DFT results

At the r2SCAN level, S at the Σ13 (431)[1̄11] STGB in fcc Cu (lowest-energy interstitial site, one solute atom per 0.98 nm²) (remark: this method missed its lab check) shows an E_seg relative to a substitutional site in bulk Cu (negative if bound) of -0.79 eV.